{"formula": "orthorhombic Pt5Al3", "sg": "Pbam, No. 55", "xc": "RPBE", "remark": "+1.07 eV on another face", "adsorption energy of H less that of CO by RPBE [eV]": 0.84}
{"formula": "rhombohedral La3Pd4", "sg": "R-3, No. 148", "xc": "RPBE", "remark": "+0.39 eV and +0.73 eV on other faces", "adsorption energy of H less that of CO by RPBE [eV]": 0.77}